DFT results

Within optB86b-vdW on r2SCAN geometries, V migration by the vacancy mechanism in Ti2AlN (P63/mmc) (on Al's site, paired with a vacancy of Al) is found to have a magnetic moment of the vanadium atom in the minimum-energy configuration of 0.48 μB.

Within HSE06, As on Si's site next to Mg on Si's site in 4H-SiC (P63mc) (4H polytype, charge +1, spin 1, on the hexagonal site of Si and the quasi-cubic site of Si, about Cs symmetry, nucleus: C with 3 Si at 1.84 to 1.85 Å and 1 Mg at 2.11 Å, 3.49 Å from the atom with the most spin, mean of 2 alike) is found to have a ¹³C Fermi contact term a of 17.0 MHz, an axial component b of the carbon-13 hyperfine tensor (A∥ = a + 2b) of 17.5 MHz, an integrated spin magnetization in the atom's Voronoi volume of 0.371 electrons, a PAW-sphere s spin population of the atom of 0.011 electrons and a local p-channel spin population (PAW-sphere projection) of 0.206 electrons.

Within r2SCAN, an In atom (neighbours O at 2.06, 2.18, 2.20, 2.21, 2.27 and 2.32 Å; nearest metal Ga at 3.08 Å; 6.27 Å from the defect) at an O vacancy holding one H (charge 0; as H on metal; the missing O was bonded to 3 In and 1 Zn; nearest metals Zn at 1.8 Å, In at 2.2 Å, In at 2.4 Å, In at 2.4 Å and Ga at 3.7 Å) in amorphous InGaZnO4 (remark: not checked against measurements; a learned potential made the glass; it may ionize in a larger cell; this method's Ga and In couplings were 30 to 70% too small in two measured radicals; the isotropic part lacks core polarization; this form is never the stable one in HSE06) is found to have a ¹¹⁵In isotropic hyperfine coupling constant of 132 MHz, a weakest principal hyperfine coupling to the indium-115 nucleus of 128 MHz, a ¹¹⁵In hyperfine interaction along the principal axis of second-strongest coupling of 129 MHz and a ¹¹⁵In hyperfine interaction along the principal axis of strongest coupling of 138 MHz.

An O atom (bonded to 3 Ga; 3.07 Å from the defect) at interstitial H (charge +1; as a hydroxyl; nearest metals Ga at 2.3 Å, In at 2.4 Å, Ga at 2.5 Å, In at 2.7 Å and Ga at 2.8 Å) in amorphous In-Ga oxide (In:Ga = 1:5) was studied in HSE06 on r2SCAN geometries (remark: such values missed their lab check; a learned potential made the glass), where its ¹⁷O quadrupolar coupling constant C_Q equals 5.97 MHz.